Computed values

Formula	Space group	Case	Theory	Remark	Result
monoclinic O2Zr	No. 14	nearest-neighbor C(O)–Ca(Zr) pair, charge -1, at a 3-fold site of O, C1 symmetry, local vibrational mode: the only one, mainly a stretch of O-C	PBEsol at r²SCAN's lattice	its lab check passed, but had no case like this	harmonic vibrational frequency 957 cm-1
α-cristobalite SiO2(101) with 4.9 single silanols per nm²	-	band of the Si-O stretch of OH bonded to Hf and Si (one mode per cell) at the reacting site after the step O-HfCl3* + H2O2 → O-HfCl2(OOH)* + HCl (earlier: HfCl4 binds at O-H and loses Cl as HCl), 1.6 nm² cell	HSE06-D3(BJ)	such values missed their lab check in r2SCAN+rVV10; the product may have lower forms; less sure, as it couples to atoms that were held	harmonic frequency 835 cm-1